DFT results

rhombohedral MgTi3O6(11-20) in R-3, no. 148, thickness t = 10.3 Å; PBEsol; electron affinity: 3.96 eV
hexagonal Zr3PdNiCuAl3 in P-6, no. 174, neutral aluminum vacancy defect, 27-atom supercell, referenced to the pure elements; HSE06 (remark: doubtful: it includes the strain energy of another functional's geometry); formation energy: 3.23 eV
tetragonal YNi3Si3 in I4/mmm, no. 139, copper dopant on a nickel site (5-fold site), substitution level 1/12; rMS-RPBEl (remark: doubtful: it includes the strain energy of another functional's geometry); substitution energy: 0.99 eV
monoclinic Ca2PtAs2 in C2/m, no. 12; r2SCAN+SOC (remark: doubtful: it includes the strain energy of another functional's geometry); formation energy: -1.12 eV per atom